{"compound": "Cl-covered Si(001)-2×1 with rebonded SB steps", "system": "reaction SiH2(g) + Cl* → SiH2Cl* (insertion in a surface bond) at a surface Si atom that is rebonded to a step, 4.73 nm² supercell", "method": "HSE06-D3(BJ)//r²SCAN+rVV10 with a ωB97M-V cluster correction", "remark": "not checked against measurements; a higher saddle may lie on the way", "activation energy with respect to the adsorbed reactant [eV]": 1.13}